DFT results

crystal; symmetry; system; method; remark; result
ordered Ta0.5Nb0.5W3; P4/mmm; -; vdW-DF3-opt1; -; N(E) within ~0.2 eV of EF 0.393 states/eV per atom
Lu2FeGaC; P4/mmm; -; GGA-PBEsol; -; N(E) within ~0.2 eV of EF 0.583 states/eV per atom
Hf5TaVC3; P3m1; -; r2SCAN+SOC; -; "N(E) within ~0.2 eV of EF 0.401 states/eV per atom; max. atomic spin moment ms 2.060 μB; max. abs. orbital moment on a single atom 0.048 μB"
tungsten hemiboride; I4/mcm; pressurized to 3 GPa; GGA-PBEsol; -; N(E) within ~0.2 eV of EF 0.573 states/eV per atom
Ba2CoLiN; P4/mmm; keeping the Ba2CoAgN lattice; BEEF-vdW; -; "N(E) within ~0.2 eV of EF 0.600 states/eV per atom; Hill-averaged shear modulus GH 24.34 GPa; polycrystalline Young's modulus (Hill) 61.86 GPa; elastic stiffness coefficient c11 81.86 GPa; elastic stiffness coefficient c12 12.44 GPa; elastic stiffness coefficient c13 14.60 GPa"
ScTaPt4Ga2; P-6m2; pressurized to 6 GPa; r2SCAN+SOC; -; N(E) within ~0.2 eV of EF 0.399 states/eV per atom
Nb4Ru5Al; P4/mmm; keeping the Mo4Ru5Al lattice; TM; -; N(E) within ~0.2 eV of EF 1.060 states/eV per atom
SrLaPt2P2; P-3m1; (0001) in-plane biaxial strain of +1%; r²SCAN; -; "N(E) within ~0.2 eV of EF 0.199 states/eV per atom; energy difference ΔE with respect to the unstrained lattice 3.622 meV per atom; average in-plane stress (σxx + σyy)/2 (tensile > 0) 2.661 GPa"
PdPtSi2; P4mm; [100] axis strained uniaxially by -1%; SOGGA; -; "N(E) within ~0.2 eV of EF 0.187 states/eV per atom; ⟨vF⟩ 7.327 10⁵ m/s; energy difference ΔE with respect to the unstrained lattice 0.497 meV per atom; uniaxial stress σ (positive in tension) -1.003 GPa"
PtRu8; I4/mmm; -; LDA; -; N(E) within ~0.2 eV of EF 1.058 states/eV per atom
VMoPd8; P4/m; -; HSEsol; -; N(E) within ~0.2 eV of EF 0.514 states/eV per atom
CdLaAu2Zn2; P-3m1; [11-20] axis strained uniaxially by +2.25%; r²SCAN; -; "N(E) within ~0.2 eV of EF 0.512 states/eV per atom; energy difference ΔE with respect to the unstrained lattice 3.330 meV per atom; uniaxial stress σ (positive in tension) 2.191 GPa"
BaAg2Ga3; P6/mmm; -; v2-sregTM; doubtful; N(E) within ~0.2 eV of EF 0.407 states/eV per atom
ErMoN2; R-3m; -; r²SCAN; "not the ground state; doubtful: the cell isn't fully relaxed"; "N(E) within ~0.2 eV of EF 1.069 states/eV per atom; ⟨vF⟩ 1.661 10⁵ m/s; spin polarization near the Fermi level -67.11 %; max. atomic spin moment ms 2.677 μB"
TiPd7; Fm-3m; pressurized to 3 GPa; LAK; -; N(E) within ~0.2 eV of EF 1.000 states/eV per atom
Ga3AlN2As2; Pm; (001) in-plane biaxial strain of +1%; GGA-PBEsol; -; "N(E) within ~0.2 eV of EF 0.042 states/eV per atom; energy difference ΔE with respect to the unstrained lattice 1.761 meV per atom; average in-plane stress (σxx + σyy)/2 (tensile > 0) 1.807 GPa"
Co3Cu; Pmmn; -; GGA-PBEsol; -; "N(E) within ~0.2 eV of EF 0.984 states/eV per atom; spin polarization near the Fermi level -70.33 %; max. atomic spin moment ms 1.691 μB"
La4MoSbSe2; P2/m; -; PBEsol+SOC; -; "N(E) within ~0.2 eV of EF 0.656 states/eV per atom; max. atomic spin moment ms 0.785 μB; max. abs. orbital moment on a single atom 0.009 μB"
AlB4NP4; R3m; pressurized to 5 GPa; GGA-PBEsol; -; N(E) within ~0.2 eV of EF 0.208 states/eV per atom
Ti3SSe2Te3; P3m1; -; HSE; -; N(E) within ~0.2 eV of EF 0.225 states/eV per atom
Ti3Sb4; I4/mmm; -; vdW-DF3-opt1; -; N(E) within ~0.2 eV of EF 0.768 states/eV per atom
Re3Ge; Pm-3n; -; GGA-PBEsol; -; N(E) within ~0.2 eV of EF 0.921 states/eV per atom
BaPd2P2; C2/m; pressurized to 3 GPa; BLYP; doubtful; N(E) within ~0.2 eV of EF 0.409 states/eV per atom
Fe2MnNi; Fm-3m; keeping the Fe2MnPt lattice; HSE; -; "N(E) within ~0.2 eV of EF 0.412 states/eV per atom; spin polarization near the Fermi level -41.48 %; max. atomic spin moment ms 4.168 μB"